Computed values

When Sr_{Si} in 3C-SiC (space group F-43m, #216) (q = +2, 2S = 2, no scattering by free electrons or holes) is calculated with r²SCAN + T-matrix and Boltzmann transport (remark: this method missed its lab check on dopants that give free carriers; the defect's scattering is probably a little low; leaves out scattering by the defect's spin or reorientation; may not be converged in the phonon mesh), the defect density threshold for 10% suppression of κ_ph at room temperature is 2.5e+18 cm⁻³ and the defect density threshold for 50% suppression of κ_ph at room temperature is 4.4e+19 cm⁻³.